Computed values

compound, case, method, remark, "core-level Ru 3d5/2 binding energy (from the Fermi level, calibrated to one measured line) [eV]", core-level Ru 3d5/2 binding-energy shift (relative to the substrate's own line) [eV]
Ru(0001) surface with a 1/4 ML p(2×2) oxygen adlayer in hcp hollow sites, "surface Ru atom (bonded to O and 9 Ru, and to N of the adsorbate; 1.0 Å below the adsorbate-free surface's top heavy atom; one of 2 alike) beside the adsorbed product of the step Hf(NMe2)4 → Hf(NMe2)3* + NMe2*, coverage 0.99 per nm²", PBEsol ΔSCF on r2SCAN+rVV10 geometries, "its lab check passed, but had no case like this; the product may have lower forms", 280.22, 0.23